Calculated properties

cementite-type Cr3C / DFT-r2SCAN / average Bader volume of Cr: 9.9 Å³ / average Bader volume of C: 9.4 Å³
MgAl [P4/mmm] / DFT-r2SCAN / free-carrier plasma frequency: 9.49 eV / RMS Fermi velocity: 13.2 ×10⁵ m/s / product of resistivity and mean free path: 7.45 ×10⁻¹⁶ Ω m² / lowest Drude plasma frequency: 8.88 eV / largest intraband plasma frequency: 9.78 eV / ρ × λ (best axis): 7.09 ×10⁻¹⁶ Ω m²
Sr2AlGeP [P2_1/m] / r2SCAN+rVV10 / minimum Al–P interatomic distance: 2.27 Å / minimum Al–Ge interatomic distance: 2.52 Å / minimum Sr–P interatomic distance: 2.94 Å
Ag3F8 [P2_1/c] / DFT-r2SCAN / elastic tensor component C44: 9.8 GPa / elastic tensor component C55: 8.0 GPa / elastic tensor component C66: 18.3 GPa / elastic tensor component C15: -2.2 GPa / elastic tensor component C25: 10.7 GPa / elastic tensor component C35: 4.3 GPa